Simulation summary

[PBEsol] TaW2Ru in Fm-3m, No. 225, with the lattice vectors of TaW2Ag (remark: doubtful): average Fermi velocity = 3.551 10⁵ m/s